First-principles data

Formula  Space group  Functional  Remark  Lowest optical phonon frequency at Γ (imaginary shown as negative) [cm^-1]
BiOF  P3m1, #156  r2SCAN+D3(BJ)  doubtful  95.20
La2Ag2SiZn  P3m1  PET-OMat-S (machine-learned potential)  -  21.43